Calculated properties

1. BiY3O3 (C2/m, monoclinic), CB electrons: r²SCAN + SOC (remark: The undoped crystal's own electrons and holes change the coefficient by 10 μV/K or more up to 10¹⁹ per cm³ at 600 K and up to 10²⁰ at 900 K, and the second set's often at heavier doping and lower temperature too. Those values, of which some even have their sign reversed, hang on the gap, and on giving electrons and holes the same relaxation time. r2SCAN usually makes a gap too narrow. HSE06 gives these bands a gap of 0.70 eV) thermoelectric power at 300 K and a carrier density of 1e+18 cm⁻³ -664 μV/K, thermoelectric power at 300 K and a carrier density of 1e+19 cm⁻³ -468 μV/K, thermoelectric power at 300 K and a carrier density of 1e+20 cm⁻³ -273 μV/K, thermoelectric power at 300 K and a carrier density of 1e+21 cm⁻³ -97 μV/K
2. GaCdSbSe (R3m, rhombohedral), positive charge carriers (holes): HSE06 + SOC thermoelectric power at 300 K and a carrier density of 1e+18 cm⁻³ 312 μV/K, thermoelectric power at 300 K and a carrier density of 1e+19 cm⁻³ 142 μV/K, thermoelectric power at 300 K and a carrier density of 1e+20 cm⁻³ 58 μV/K
3. InBF4 (indium(I) tetrafluoroborate) (Pmn2_1, orthorhombic), CB electrons: HSE06 + SOC thermoelectric power at 300 K and a carrier density of 1e+18 cm⁻³ -568 μV/K, thermoelectric power at 300 K and a carrier density of 1e+19 cm⁻³ -373 μV/K, thermoelectric power at 300 K and a carrier density of 1e+20 cm⁻³ -195 μV/K, thermoelectric power at 300 K and a carrier density of 1e+21 cm⁻³ -64 μV/K
4. CuYSeS (P3m1, trigonal), positive charge carriers (holes): r²SCAN + SOC thermoelectric power at 300 K and a carrier density of 1e+18 cm⁻³ 498 μV/K, thermoelectric power at 300 K and a carrier density of 1e+19 cm⁻³ 306 μV/K, thermoelectric power at 300 K and a carrier density of 1e+20 cm⁻³ 143 μV/K, thermoelectric power at 300 K and a carrier density of 1e+21 cm⁻³ 58 μV/K
5. Y2MoO6 (C2/c), electrons: HSE06 + SOC (remark: The electrons are so heavy that they may hop rather than move in bands, which the calculation assumes) thermoelectric power at 300 K and a carrier density of 1e+18 cm⁻³ -762 μV/K, thermoelectric power at 300 K and a carrier density of 1e+19 cm⁻³ -563 μV/K, thermoelectric power at 300 K and a carrier density of 1e+20 cm⁻³ -365 μV/K, thermoelectric power at 300 K and a carrier density of 1e+21 cm⁻³ -165 μV/K
6. Pt3Ba2O8 (C2/m, monoclinic), positive charge carriers (holes): HSE06 + SOC thermoelectric power at 300 K and a carrier density of 1e+18 cm⁻³ 609 μV/K, thermoelectric power at 300 K and a carrier density of 1e+19 cm⁻³ 411 μV/K, thermoelectric power at 300 K and a carrier density of 1e+20 cm⁻³ 218 μV/K, thermoelectric power at 300 K and a carrier density of 1e+21 cm⁻³ 67 μV/K
7. MoO3 (molybdenum(VI) oxide) (Pc, monoclinic), CB electrons: r²SCAN + SOC thermoelectric power at 300 K and a carrier density of 1e+18 cm⁻³ -637 μV/K, thermoelectric power at 300 K and a carrier density of 1e+19 cm⁻³ -440 μV/K, thermoelectric power at 300 K and a carrier density of 1e+20 cm⁻³ -249 μV/K, thermoelectric power at 300 K and a carrier density of 1e+21 cm⁻³ -91 μV/K
8. Sr2WN3 (P-1), electrons: HSE06 + SOC thermoelectric power at 300 K and a carrier density of 1e+18 cm⁻³ -515 μV/K, thermoelectric power at 300 K and a carrier density of 1e+19 cm⁻³ -318 μV/K, thermoelectric power at 300 K and a carrier density of 1e+20 cm⁻³ -139 μV/K, thermoelectric power at 300 K and a carrier density of 1e+21 cm⁻³ -35 μV/K
9. chalcostibite CuSbS2 (Pnma), holes: r²SCAN + SOC (remark: The undoped crystal's own electrons and holes change the coefficient by 10 μV/K or more up to 10¹⁹ per cm³ at 900 K, and the second set's often at heavier doping and lower temperature too. Those values, of which some even have their sign reversed, hang on the gap, and on giving electrons and holes the same relaxation time. r2SCAN usually makes a gap too narrow. HSE06 gives these bands a gap of 1.60 eV) thermoelectric power at 300 K and a carrier density of 1e+18 cm⁻³ 644 μV/K, thermoelectric power at 300 K and a carrier density of 1e+19 cm⁻³ 447 μV/K, thermoelectric power at 300 K and a carrier density of 1e+20 cm⁻³ 254 μV/K, thermoelectric power at 300 K and a carrier density of 1e+21 cm⁻³ 104 μV/K
10. Cs2NaTbCl6 (Fm-3m), holes: DFT-HSE06 thermoelectric power at 300 K and a carrier density of 1e+18 cm⁻³ 746 μV/K, thermoelectric power at 300 K and a carrier density of 1e+19 cm⁻³ 548 μV/K, thermoelectric power at 300 K and a carrier density of 1e+20 cm⁻³ 350 μV/K, thermoelectric power at 300 K and a carrier density of 1e+21 cm⁻³ 153 μV/K
11. InB3O6 (C2, monoclinic), positive charge carriers (holes): HSE06 + SOC thermoelectric power at 300 K and a carrier density of 1e+18 cm⁻³ 631 μV/K, thermoelectric power at 300 K and a carrier density of 1e+19 cm⁻³ 434 μV/K, thermoelectric power at 300 K and a carrier density of 1e+20 cm⁻³ 241 μV/K, thermoelectric power at 300 K and a carrier density of 1e+21 cm⁻³ 88 μV/K
12. pyrochlore lutetium stannate, CB electrons: HSE06 + SOC thermoelectric power at 300 K and a carrier density of 1e+18 cm⁻³ -352 μV/K, thermoelectric power at 300 K and a carrier density of 1e+19 cm⁻³ -168 μV/K, thermoelectric power at 300 K and a carrier density of 1e+20 cm⁻³ -47 μV/K